First-principles data

Task: estimate the DFT-PBEsol result for the Mg₂Cd₃S₄Se (100) surface [Imm2] (8.2 Å thick).
Answer: electron affinity (EA) 4.08 eV